{"formula": "w-boron nitride", "sg": "#186", "xc": "HSE06@PBE", "calculated band gap Eg [eV]": 6.57, "expt.": "BN (hexagonal, P63/mmc): band gap 5.9 eV"}
{"formula": "Cd3ZnS2Se2", "sg": "#35", "xc": "DFT-PBEsol", "calculated band gap Eg [eV]": 0.82}
{"formula": "MgCdZn2Te4", "sg": "#8", "case": "(010) facet, thickness t = 6.7 Å", "xc": "DFT-PBE", "calculated band gap Eg [eV]": 1.77}
{"formula": "wurtzite aluminum arsenide", "case": "(10-10) facet, thickness t = 3.5 Å", "xc": "HSE06@PBE", "calculated band gap Eg [eV]": 3.11, "expt.": "bulk AlAs (F-43m): band gap 2.16 eV (298 K)"}